DFT results

At the HSE06 hybrid DFT level, Sr$_3$Ag$_2$Sn$_2$P$_4$ (space group No. 164) shows an electronic density of states near the Fermi level (within about 0.4 eV) of 0.194 states/eV per atom. At the r2SCAN meta-GGA level, n = 3 Ruddlesden-Popper Ba$_4$Pb$_3$O$_{10}$ shows an electronic density of states near the Fermi level (within about 0.4 eV) of 0.357 states/eV per atom. According to GGA-PBEsol, CuO (space group No. 156) has an electronic density of states near the Fermi level (within about 0.4 eV) of 1.099 states/eV per atom. According to GGA-PBEsol, LaAgMg$_4$In (space group No. 123) has an electronic density of states near the Fermi level (within about 0.4 eV) of 0.520 states/eV per atom and a maximum phonon frequency at Γ (simulation cell) of 242.7 cm⁻¹. At the GGA-PBEsol level, Au2InGaO4 (space group P-6m2) shows an electronic density of states near the Fermi level (within about 0.4 eV) of 0.173 states/eV per atom, an arithmetic mean of the Voigt and Reuss shear moduli of 41.55 GPa, an isotropic Young's modulus in the Voigt–Reuss–Hill (VRH) scheme of 114.1 GPa, a single-crystal elastic constant C11 of 189.4 GPa, a single-crystal elastic constant C12 of 95.04 GPa and a single-crystal elastic constant C13 of 118.0 GPa. According to MS1, La$_2$Ni$_8$PtSi (space group No. 71) has an electronic density of states near the Fermi level (within about 0.4 eV) of 0.786 states/eV per atom. At the vdW-DF3-opt1 level, YTiN$_2$ (space group No. 12) shows an electronic density of states near the Fermi level (within about 0.4 eV) of 0.332 states/eV per atom. According to DFT-LDA, GaInAsBi (space group P3m1) has an electronic density of states near the Fermi level (within about 0.4 eV) of 0.097 states/eV per atom. According to r2SCAN meta-GGA, FeCu$_3$C$_6$N$_6$ (space group No. 162) (remark: doubtful: the run may have ended in a false, metastable or unconverged electronic or spin state) has an electronic density of states near the Fermi level (within about 0.4 eV) of 0.367 states/eV per atom and a DOS spin polarization near E$_F$ of -69.62 %. At the mBEEF level, MnVCo$_6$Ga$_4$ (space group No. 12) (remark: doubtful) shows an electronic density of states near the Fermi level (within about 0.4 eV) of 0.472 states/eV per atom, a DOS spin polarization near E$_F$ of 6.17 % and a largest atomic spin magnetic moment of 3.403 μB. According to MS1, WIn$_2$BiO$_8$ (space group No. 65) has an electronic density of states near the Fermi level (within about 0.4 eV) of 0.106 states/eV per atom. At the GAM level, TiNb$_5$Fe$_4$Pd$_2$ (space group No. 139) shows an electronic density of states near the Fermi level (within about 0.4 eV) of 0.968 states/eV per atom. At the GGA-PBEsol level, TaTiB$_4$ (space group No. 47) (1 + 1 superlattice) shows an electronic density of states near the Fermi level (within about 0.4 eV) of 0.237 states/eV per atom, an arithmetic mean of the Voigt and Reuss shear moduli of 253.2 GPa, an isotropic Young's modulus in the Voigt–Reuss–Hill (VRH) scheme of 590.1 GPa, an unscreened plasma energy averaged over polarisation directions of 6.987 eV, a direction-averaged ρλ of 8.529 10⁻¹⁶ Ω m² and a ν$_{VRH}$ of 0.166. At the GGA-PBEsol level, VF$_3$ (space group No. 221) shows an electronic density of states near the Fermi level (within about 0.4 eV) of 0.590 states/eV per atom, a DOS spin polarization near E$_F$ of 99.98 % and a largest atomic spin magnetic moment of 1.609 μB. At the r2SCAN meta-GGA level, Ta$_3$AlC$_2$ MAX phase (+1.5% uniaxial strain along [0001]) shows an electronic density of states near the Fermi level (within about 0.4 eV) of 0.162 states/eV per atom, a total energy per atom referenced to zero strain of 3.049 meV atom⁻¹ and a σ (uniaxial, tension positive) of 5.043 GPa. At the GGA-PBEsol level, Ba$_2$Mg$_2$AlGa$_5$ (space group No. 21) (remark: doubtful: it relaxed to a cell whose proportions differ from the given one's by over 8%) shows an electronic density of states near the Fermi level (within about 0.4 eV) of 0.367 states/eV per atom, an arithmetic mean of the Voigt and Reuss shear moduli of 34.86 GPa, an isotropic Young's modulus in the Voigt–Reuss–Hill (VRH) scheme of 84.51 GPa, a maximum phonon frequency at Γ (simulation cell) of 250.9 cm⁻¹, a ΔE$_{mix}$ vs. I$\bar{4}$m2 BaMgGa$_3$ and I$\bar{4}$m2 BaMgAl$_3$ of -20.30 meV atom⁻¹ and a ν$_{VRH}$ of 0.212. At the GGA-PBEsol level, Ti2NbTa3N6 (space group R3) (on the lattice of Ti2NbMo3N6) shows an electronic density of states near the Fermi level (within about 0.4 eV) of 0.362 states/eV per atom. According to HSE06 hybrid DFT, Ru$_2$NiAl$_2$ (space group No. 107) has an electronic density of states near the Fermi level (within about 0.4 eV) of 0.633 states/eV per atom. According to HSE06 hybrid DFT, Cu$_5$Sn (space group No. 12) has an electronic density of states near the Fermi level (within about 0.4 eV) of 0.231 states/eV per atom. According to r2SCAN+rVV10, NbNi2 (space group Cmcm) has an electronic density of states near the Fermi level (within about 0.4 eV) of 0.592 states/eV per atom. According to rVV10, TaSe2 (space group P-6m2) (-2% biaxial strain in the (0001) plane) has an electronic density of states near the Fermi level (within about 0.4 eV) of 0.670 states/eV per atom, a total energy per atom referenced to zero strain of 11.32 meV atom⁻¹ and a ⟨σ$_∥$⟩ (tension positive) of -4.114 GPa. According to r2SCAN+SOC, La$_4$Rh$_4$PbSi$_3$ (space group No. 107) has an electronic density of states near the Fermi level (within about 0.4 eV) of 0.810 states/eV per atom. At the r2SCAN meta-GGA level, RbTaF3 (space group Pm-3m) (remark: doubtful: a missing or small moment may come from starting with too little spin, or none) shows an electronic density of states near the Fermi level (within about 0.4 eV) of 0.936 states/eV per atom. At the GGA-PBEsol level, CuAl (space group No. 10) shows an electronic density of states near the Fermi level (within about 0.4 eV) of 0.269 states/eV per atom. At the r2SCAN meta-GGA level, Sc4Fe3Ru (space group Im-3m) shows an electronic density of states near the Fermi level (within about 0.4 eV) of 1.167 states/eV per atom, a DOS spin polarization near E$_F$ of -55.13 % and a largest atomic spin magnetic moment of 2.710 μB. According to DFT-LDA, Ca4RuIrRh2N4 (space group Fmmm) has an electronic density of states near the Fermi level (within about 0.4 eV) of 0.468 states/eV per atom. According to SOGGA, Ir$_2$CuZn (space group No. 99) has an electronic density of states near the Fermi level (within about 0.4 eV) of 0.712 states/eV per atom. According to BEEF-vdW, Ti$_3$Mo$_2$Ge$_3$C$_8$ (space group No. 156) (on the lattice of Ti3Mo2Si3C8) has an electronic density of states near the Fermi level (within about 0.4 eV) of 0.319 states/eV per atom. At the rVV10 level, BaCuAg (space group No. 38) shows an electronic density of states near the Fermi level (within about 0.4 eV) of 0.442 states/eV per atom. According to TM, Al$_3$Bi$_2$SbO$_6$ (space group No. 12) has an electronic density of states near the Fermi level (within about 0.4 eV) of 0.147 states/eV per atom and a ΔE$_{mix}$ vs. C2/m AlBiO$_2$ and C2/m AlSbO$_2$ of -0.380 meV atom⁻¹. At the GGA-PBEsol level, PdGa$_2$ (space group No. 140) shows an electronic density of states near the Fermi level (within about 0.4 eV) of 0.394 states/eV per atom, a maximum phonon frequency at Γ (simulation cell) of 257.4 cm⁻¹, an unscreened plasma energy averaged over polarisation directions of 6.682 eV, a basal-plane Drude plasma energy ħω_p of 7.128 eV, a bare c-axis plasma frequency ω$_p$,c of 5.685 eV and a direction-averaged ρλ of 9.975 10⁻¹⁶ Ω m². According to OFR2, Rh$_{10}$SnPb (space group No. 12) (+2% uniaxial strain along [100]) has an electronic density of states near the Fermi level (within about 0.4 eV) of 1.240 states/eV per atom, a total energy per atom referenced to zero strain of 3.713 meV atom⁻¹ and a σ (uniaxial, tension positive) of 4.108 GPa.